DFT results

Li2TiMoO6 (space group Pnn2, orthorhombic) by r2SCAN+rVV10 => V/N 10.2 Å³ per atom
TlZnCl3 (space group P212121, orthorhombic) by r2SCAN+rVV10 => V/N 27.2 Å³ per atom
RbBaH3 (space group R-3, rhombohedral) by r2SCAN+rVV10 => V/N 25.5 Å³ per atom
CaY2SnC (space group P4/mmm) by DFT-r2SCAN => V/N 23.8 Å³ per atom